At the r2SCAN-D4/SMD//B3LYP-D4 level, the aqueous cleavage of the Al-N bond of Al(OH)2(H2O)-NHAl(OH)2(H2O) (a cluster model of AlN) by water (3 further explicit waters, in pure water, hydrolysis) (remark: this method missed its lab check; includes the metal's uptake of water; the metal may hold too few waters; forms with a further bridge, which can be much lower, were left out) shows a G(TS) − ΣG(isolated reactants) for Al–N bond cleavage at 25 °C of 32.9 kJ/mol and a ΔG of the product complex vs. separated reactants (25 °C) of -65.2 kJ/mol.

At the LC-ωPBE-D3(BJ)/SMD//B3LYP-D4 level, SiH$_{2}$(SiH$_{3}$)-SiH$_{3}$ + H$_{2}$O$_{2}$ + H$_{3}$O⁺ in water, oxidation at the Si-Si bond (cluster model of silicon) (concerted oxidation pathway, 3 extra explicit waters, 1 mol L⁻¹ pre-associated etchant) (remark: this method missed its lab check) shows a G$_{TS}$ − G$_{reactants}$ (separated reactants) for making 2 Si-O bonds, breaking Si-Si and O-O and transferring 2 H, at 25 °C of 145.0 kJ/mol.

At the LC-ωPBE-D3(BJ)/SMD//B3LYP-D4 level, Si-H bond oxidation by H$_{2}$O$_{2}$ in aqueous solution (Si cluster model Si(SiH$_{3}$)$_{3}$-H) (no supplementary explicit waters, 1 mol·L⁻¹ etchant, one-step oxidation pathway) (remark: this method missed its lab check; a closed shell was kept, though an open one is lower) shows a ΔG‡ relative to separated reactants for Si-O bond formation, H-O bond formation, Si-H bond breaking, O-O bond breaking and H transfer, 25 °C of 210.6 kJ/mol.

According to r2SCAN-D4/SMD//B3LYP-D4, the aqueous oxidation of the Si-Si bond of Si(BH3⁻)(SiH3)(OH)-SiH3 (a cluster model of silicon with boron) by peracetic acid (3 further explicit waters, etchant at 1 mol/L, one-step oxidation) (remark: this method missed its lab check) has a G$_{TS}$ − G$_{reactants}$ (separated reactants) for making 2 Si-O bonds, breaking Si-Si and O-O and transferring 2 H, at 25 °C of 58.1 kJ/mol.

At the r2SCAN-D4/SMD//B3LYP-D4 level, neutral hydrolysis of the Zr–N bond of ZrF$_{3}$-NHZr(OH)$_{3}$ (a model cluster for the oxidized zirconium nitride surface) in water (+3 explicit H2O, pure H2O, hydrolysis) (remark: this method missed its lab check; includes the metal's uptake of water; the metal may hold too few waters; forms with a further bridge, which can be much lower, were left out) shows a G(TS) − ΣG(isolated reactants) for Zr–N bond cleavage at 25 °C of -115.1 kJ/mol.

According to ωB97M-V/C-PCM//B3LYP-D4, the aqueous cleavage of the Ga-O bond of Ga(OH)2(H2O)-OSn(OH)3 (a cluster model of an oxide of In, Ga, Zn or Sn, such as IGZO or ITO) by acid hydrolysis with H3O⁺ (hydrolysis reaction, 3 additional explicit waters, etchant concentration 1 mol/L) (remark: this method missed its lab check; includes the metal's uptake of water; the metal may hold too few waters; forms with a further bridge, which can be much lower, were left out) has a ΔG$_{TS}$ (relative to separated reactants, Ga-O breaking, H transfer, T = 25 °C) of -39.9 kJ/mol and a ΔG of the product complex vs. separated reactants (25 °C) of -62.5 kJ/mol.